Computed values

Within r2SCAN+U, SrMn₃O₄ (P2₁/m) is found to have a net moment of 0.0 μB/atom.